Computed values

When tetragonal CZTSe(100) deposited on cubic barium magnesium tungstate (100) is calculated with r²SCAN+rVV10 with HSE06 band edges, the hole barrier from Cu2ZnSnSe4 into Ba2MgWO6 is 2.13 eV and the electron barrier from Ba2MgWO6 into Cu2ZnSnSe4 is -1.40 eV.

When cubic SiC2N4(100) with a monoclinic Ni3Sn4(001) overlayer, fit 2 is calculated with r²SCAN+rVV10, the shortest interatomic distance across the interface is 1.81 Å and the interface dipole (ID) is -2.80 eV.

We ran a dielectric-dependent hybrid + spin-orbit coupling on the β-Al0.5Ga1.5O3–β-AlGaO3 heterointerface, strained to β-Al1.25Ga0.75O3 (−201) (remark: this method failed a lab check: barrier for holes) and found that its hole barrier from β-Al0.5Ga1.5O3 into β-AlGaO3 is 0.161 eV.

When MoTeS/Mo0.5W0.5S2 bilayer is calculated with r²SCAN+rVV10 with HSE06 band edges, the electron barrier from Mo0.5W0.5S2 into MoTeS is -0.702 eV.

We ran r2SCAN on La3BiO6 (space group Ia-3) and found that its first-step mass gain due to Al uptake is 3.7 %.

When Immm Rb2PtS2(001) on Pm-3m CsHgF3(100) is calculated with r²SCAN+rVV10, the interface separation energy is 1.08 J/m², the shortest interatomic distance across the interface is 2.70 Å and the interface dipole (ID) is -2.62 eV.

We ran r²SCAN+rVV10 with HSE06 band edges on zirconium nitride iodide/HfSeS bilayer and found that its electron barrier from HfSeS into ZrNI is 0.517 eV.

When a-Si0.8Ca0.2O1.8 on a 4H-SiC substrate is calculated with r2SCAN (remark: a learned potential made the glass), the insulator density is 2.31 g/cc and the ε∞ of the gate dielectric is 2.23.